According to HSEsol, a neutral Zn vacancy in MgCu2Zn4 (I4/mmm) (28-atom cell) has a density of states within about 0.4 eV of the Fermi level of 0.241 states/eV per atom.
At the PET-OMat-S (machine-learned potential) level, CoNi2Cu5 (R3m) shows a shear modulus (Hill average) of 64.99 GPa, a Young's modulus (Hill average) of 172.1 GPa, an elastic constant C11 of 280.5 GPa, an elastic constant C12 of 119.0 GPa, an elastic constant C13 of 95.30 GPa and an elastic constant C33 of 288.3 GPa.
At the DFT (PBEsol) level, a neutral Co vacancy in Zr2Ir2CoNiAl2 (P-4m2) (32-atom cell) (remark: doubtful) shows a net spin moment of the cell of 1.943 μB.
At the WC level, Ca4BiTe2Br (Cccm) (remark: doubtful) shows an electron effective mass of 0.26 m_e.